splitting of SiH$_2$OC(CH$_3$)(CHC(CH$_3$)(O))* on Co(0001) into co-product adsorbates acetylacetonate (acac*) and SiH$_2$*, acac: acetylacetonate by RPBE//rev-vdW-DF2 (remark: the saddle has no imaginary mode on a rigid slab; the barrier may be far too high, as the path may not begin at the reactant's lowest pose) => transition-state energy relative to the adsorbed reactant 0.82 eV
amorphous In-Ga oxide (In:Ga = 2:1), O atom (bonded to 3 In; 3.80 Å from the defect) at interstitial H (charge +1; as a hydroxyl; nearest metals In at 2.5 Å, In at 2.6 Å, Ga at 2.6 Å, In at 2.6 Å and In at 2.7 Å) by HSE06 on r²SCAN geometries (remark: such values missed their lab check; a learned potential made the glass; the sign means little, as η is near 1) => ¹⁷O NMR quadrupolar coupling parameter C_Q -1.92 MHz
amorphous HfO$_2$ surface with an OH density of 6.7 nm⁻², tetrakis(dimethylamido)hafnium adsorbed on a full inhibitor layer of 3-hexyne (bound by hexyne + H* → C6H11*; 2.5 per nm²), surface cell area 1.19 nm², p = 10 Pa by transition-state theory on rev-vdW-DF2//r²SCAN+rVV10 (remark: not checked against measurements; one patch of a glass that a learned potential made; with estimated vibrations) => log10(equilibrium coverage) of the molecularly adsorbed species at 250 °C, as a fraction of sites and with reactions neglected -9.6
amorphous InGaZnO_x (In/Ga/Zn molar ratio 5/1/6), In atom (bonded to 4 O; 3.56 Å from the defect) at interstitial H (charge -1; as a hydroxyl; nearest metals Zn at 2.4 Å, Zn at 2.5 Å, In at 2.7 Å, Zn at 2.9 Å and Zn at 3.3 Å) by r2SCAN (remark: not checked against measurements; a learned potential made the glass; it may ionize in a larger cell; metals trap two of the electrons, and in HSE06 such forms are almost never as stable as charge +1; without the cell's charged background, about 0.2 eV higher per unit of positive charge; with the core hole its sign may differ) => initial-state contribution to the In 1s binding energy shift from the average over In atoms in the defect-free film 0.33 eV, initial-state In 1s core-level binding energy shift relative to the same atom in the defect-free structure 0.09 eV
fluorinated β-phase Ga$_2$O$_3$(010) with 11.6 F per square nanometre, reaction Ga* + 3 F* + H(Me2amd)(g) → Ga vacancy + GaF2(Me2amd)(g) + HF(g) (Me2amd = N,N'-dimethylacetamidinate) at a top Ga atom (originally bonded to 3 F and 2 O), A = 1.37 nm² per surface cell by RPBE//r²SCAN+rVV10 (remark: r2SCAN+rVV10 missed its lab check on which materials etch; the surface is metastable, as it has a lower form) => total reaction energy per atom removed 1.70 eV
NbBr$_4$ + HBr abstraction channel of the gas-phase H + NbBr$_5$ reaction by PW6B95-D3(BJ)//ωB97X-D3(BJ) (remark: the same calculation in ωB97M-V missed its lab check on transition metals' reaction enthalpies) => enthalpy of reaction at 298 K -151.2 kJ mol⁻¹
LaNiGa2 (Cmmm), r2SCAN structure, axes a < c < b by r²SCAN+SOC => ballistic-limit conductance per cross-sectional area, current crossing the (001) plane 0.656 ×10¹⁵ S/m², ballistic-limit conductance per cross-sectional area, current crossing the (100) plane 0.591 ×10¹⁵ S/m², ballistic-limit conductance per cross-sectional area, current crossing the (010) plane 0.231 ×10¹⁵ S/m², ballistic-limit conductance per cross-sectional area, current crossing the (110) plane 0.579 ×10¹⁵ S/m², ballistic-limit conductance per cross-sectional area, current crossing the (101) plane 0.645 ×10¹⁵ S/m², ballistic-limit conductance per cross-sectional area, current crossing the (011) plane 0.642 ×10¹⁵ S/m²
3C-SiC (space group F-43m) doped with 1.5×10²¹ cm⁻³ N occupying 3.12% of the C sites, periodic neutral impurities, r2SCAN lattice of the undoped host, spin-orbit coupling neglected by LAK on r²SCAN geometries (remark: not checked against measurements) => change in energy on doping of the lowest level arising from the conduction band edge splitting -0.224 eV, spectral weight of the lowest CBM-derived level 33 %, ΔE of the second-lowest split CBM level (doped minus undoped) -0.038 eV, fraction of conduction-band-edge spectral weight in the second lowest of the split levels 67 %